First-principles data

| Compound | System | Theory | Result |
|---|---|---|---|
| transition state of the gas-phase abstraction CuCl + SiH3 → Cu + SiH3Cl | doublet path | ωB97X-D3(BJ) | absolute value of the imaginary frequency 266 1/cm; r(Cu–Si) for the extra bond linking the two reactants 2.42 Å; Mayer bond order of the additional Cu–Si bond between the two reactants 0.61; Hirshfeld group charge Q of the atoms originating from the first reactant 0.03 e; integrated spin density on the atoms of reactant 1 0.73 |
| TS(MoO2F2 + HI → MoO(OH)F2I, gas-phase addition) | singlet path | ωB97X-D3(BJ) | absolute value of the imaginary frequency 1155 1/cm; Hirshfeld group charge Q of the atoms originating from the first reactant 0.12 e |
| WCl5 + CH3OH → W(CH3O)Cl4 + HCl TS (protolysis, gas phase) | doublet path | ωB97X-D3(BJ) | absolute value of the imaginary frequency 870 1/cm; Hirshfeld group charge Q of the atoms originating from the first reactant -0.11 e; integrated spin density on the atoms of reactant 1 1.00 |
| activated complex through which HfCl4 and SiH2I2 exchange ligands in the gas phase to form HfCl3I and SiH2ClI | singlet path | ωB97X-D3(BJ) | absolute value of the imaginary frequency 115 1/cm; Hirshfeld group charge Q of the atoms originating from the first reactant -0.06 e |
| transition state for formation of BCl2SiCl3 and HCl from BCl3 and SiHCl3 by homogeneous vapor-phase silylation | singlet path | ωB97X-D3(BJ) | absolute value of the imaginary frequency 933 1/cm; r(B–H) for the extra bond linking the two reactants 1.43 Å; Mayer bond order of the additional B–H bond between the two reactants 0.22; Hirshfeld group charge Q of the atoms originating from the first reactant -0.13 e |
| MoCl5 + cyclo-(OSiH2OSiH2) → Mo(OSiH2OSiH2Cl)Cl4 transition state (gas phase) | doublet path; second reactant: a molecular model of a siloxane ring of two Si; surface modeled: silica | ωB97X-D3(BJ) | absolute value of the imaginary frequency 162 1/cm; Hirshfeld group charge Q of the atoms originating from the first reactant 0.02 e; integrated spin density on the atoms of reactant 1 0.99 |
| transition state of the gas-phase reaction Hf(CH3O)(MeCp)2(CH3) + HOSiH2OSiH2OH → Hf(OSiH2OSiH2OH)(MeCp)2(CH3) + CH3OH | singlet path; second reactant: a molecular model of a pair of neighbouring silanols; surface modeled: silica | ωB97X-D3(BJ) | absolute value of the imaginary frequency 436 1/cm; Hirshfeld group charge Q of the atoms originating from the first reactant 0.19 e |
| transition state of the gas-phase ligand exchange Rh(C2H4)2Cp + AlH3 → RhH(C2H4)2 + AlH2Cp | singlet path, step 1 of 2 | ωB97X-D3(BJ) | absolute value of the imaginary frequency 246 1/cm; r(Rh–Al) for the extra bond linking the two reactants 2.98 Å; Mayer bond order of the additional Rh–Al bond between the two reactants 0.19; Hirshfeld group charge Q of the atoms originating from the first reactant 0.26 e |
| transition state of the gas-phase protolysis Ir(acac)(CO)2 + HCl → IrCl(CO)2 + Hacac | singlet path; Hacac: acetylacetone (enol), acac: acetylacetonate | ωB97X-D3(BJ) | absolute value of the imaginary frequency 448 1/cm; Hirshfeld group charge Q of the atoms originating from the first reactant 0.19 e |
| SiH(CH3)3 + HI → SiI(CH3)3 + H2 TS (protolysis, gas phase) | singlet path | ωB97X-D3(BJ) | absolute value of the imaginary frequency 474 1/cm; r(Si–H) for the extra bond linking the two reactants 1.87 Å; Mayer bond order of the additional Si–H bond between the two reactants 0.22; Hirshfeld group charge Q of the atoms originating from the first reactant 0.34 e |
| transition state of the gas-phase ligand exchange TiCpCl3 + Al(CH3)3 → Ti(CH3)CpCl2 + Al(CH3)2Cl | singlet path, step 1 of 2 | ωB97X-D3(BJ) | absolute value of the imaginary frequency 112 1/cm; Hirshfeld group charge Q of the atoms originating from the first reactant 0.20 e |
| transition state of the gas-phase reaction MoOCl4 + Si(OCH3)(OSiH3)3 → MoO(OSi(OSiH3)3)Cl3 + CH3Cl | singlet path; second reactant: a molecular model of a methoxy group; surface modeled: silica | ωB97X-D3(BJ) | absolute value of the imaginary frequency 617 1/cm; Hirshfeld group charge Q of the atoms originating from the first reactant -0.13 e |